Simulation summary

We ran DFT (r2SCAN) on La4Rh2Ag5 [P2/m, no. 10] and found that its elastic stiffness constant C46 is 3.3 GPa.
When Sr3Co2IrO9 [C2] is calculated with r2SCAN+U, the elastic stiffness constant C44 is 57.3 GPa, the elastic stiffness constant C55 is 43.6 GPa, the elastic stiffness constant C66 is 56.3 GPa, the elastic stiffness constant C15 is 27.9 GPa, the elastic stiffness constant C25 is -16.7 GPa and the elastic stiffness constant C35 is 13.9 GPa.
We ran DFT (r2SCAN) on CuSnF6 [P-1, no. 2] and found that its elastic stiffness constant C44 is 33.6 GPa, its elastic stiffness constant C55 is 34.8 GPa, its elastic stiffness constant C66 is 24.9 GPa, its elastic stiffness constant C14 is 17.8 GPa, its elastic stiffness constant C15 is 2.2 GPa and its elastic stiffness constant C16 is 5.5 GPa.
We ran DFT (r2SCAN) on Ca2YPd9 [P4/mmm] and found that its elastic stiffness constant C11 is 146 GPa, its elastic stiffness constant C12 is 105 GPa, its elastic stiffness constant C13 is 103 GPa, its elastic stiffness constant C33 is 143 GPa, its elastic stiffness constant C44 is 58.9 GPa and its elastic stiffness constant C66 is 58.9 GPa.
When C34H44 [P-1] is calculated with r2SCAN+rVV10, the elastic stiffness constant C44 is 3.8 GPa, the elastic stiffness constant C55 is 3.1 GPa, the elastic stiffness constant C66 is 11.5 GPa, the elastic stiffness constant C14 is 1.7 GPa, the elastic stiffness constant C15 is 0.9 GPa and the elastic stiffness constant C16 is 5.8 GPa.
We ran DFT (r2SCAN) on Chevrel-phase Mo3S4 and found that its elastic stiffness constant C11 is 109 GPa, its elastic stiffness constant C12 is 46.3 GPa, its elastic stiffness constant C13 is 55.4 GPa, its elastic stiffness constant C33 is 104 GPa, its elastic stiffness constant C44 is 35.7 GPa and its elastic stiffness constant C14 is 13.0 GPa.
We ran DFT (r2SCAN) on Sc3RhC4 [Immm, no. 71] and found that its elastic stiffness constant C44 is 139 GPa, its elastic stiffness constant C55 is 115 GPa and its elastic stiffness constant C66 is 129 GPa.
When Y5Ir2 [C2/c] is calculated with DFT (r2SCAN), the elastic stiffness constant C46 is -6.3 GPa.